According to DFT-PBEsol, ZnHfF6 in R-3 has a CBM effective mass of 0.58 m_e.
At the DFT-HSE06 level, LaGa2Si2 in P-3m1 (remark: without LO-TO splitting) shows a highest Γ-point phonon frequency of 315 cm⁻¹.